When Rb5K3O4 (Pm) is calculated with r²SCAN, the net magnetic moment μ is 0.00 μB per atom.

When TlNiCl3 (Pm-3m) is calculated with r2SCAN+U+rVV10, the enthalpy of formation is -1.06 eV/atom.

We ran r2SCANh on tetragonal BiOI (P4/nmm) and found that its calculated band-gap energy is 2.42 eV. Experimentally, it has a band gap of 1.89 eV.

When ThCr2Si2-type BaZn2As2 is calculated with r²SCAN, the mass density is 6.02 g/cm^3, the decomposition energy (negative if stable) is 28 meV per atom and the atomisation energy per atom is 2.96 eV/atom.

We ran GGA-PBE on Nb3Ir (Pm-3n) and found that its net magnetic moment μ is 0.00 μB per atom.

We ran r2SCAN+U+rVV10 on Rb2NaMnF6 (I4/mmm) and found that its mass density is 4.10 g/cm^3 and its decomposition energy (negative if stable) is -47 meV per atom.

When Na5LaP8O24 (P422) is calculated with DD-r2SCANH with spin-orbit coupling, the calculated band-gap energy is 9.49 eV.

We ran r2SCAN+U+rVV10 on Mo2Cl7 (Cmm2) and found that its mass density is 2.97 g/cm^3, its decomposition energy (negative if stable) is 83 meV per atom and its DOS at the Fermi level is 0.23 per eV per atom.

When NiFe3F8 (P-3m1) is calculated with r2SCAN+U, the mass density is 4.45 g/cm^3 and the decomposition energy (negative if stable) is 80 meV per atom.

When SrRh2Cu3 (P6/mmm) is calculated with r²SCAN, the maximum on-site magnetic moment is 0.47 μB, the volume magnetization μ0M is 0.12 T, the modulus of the electron spin polarization P(EF) is 29 % and the magnetic energy difference ΔE = E_other − EFM (lowest-energy other order) is 12 meV per magnetic atom.

We ran optB86b-vdW on PbSn2IF5 (Cm) and found that its E_exfol is 25.2 meV Å⁻².

When NaBaFe2O6 (P4/mmm) (compare: mixture) is calculated with RPBE against the same mixture, the energy above the competing-phase mixture (RPBE) is 156 meV per atom.

When TlPO4 (Cmcm) is calculated with r2SCAN+rVV10, the enthalpy of formation is -1.81 eV/atom.

When HfMn (Pm-3m) is calculated with GGA-PBE, the maximum on-site magnetic moment is 0.99 μB, the volume magnetization μ0M is 0.28 T, the modulus of the electron spin polarization P(EF) is 78 % and the magnetic energy difference ΔE = E_other − EFM (lowest-energy other order) is 24 meV per magnetic atom.

We ran r2SCAN+rVV10 on KC2N3 (Cm) and found that its calculated band-gap energy is 3.19 eV.

We ran r2SCAN+rVV10 on LaAuOTe (P4/nmm) and found that its net magnetic moment μ is 0.00 μB per atom.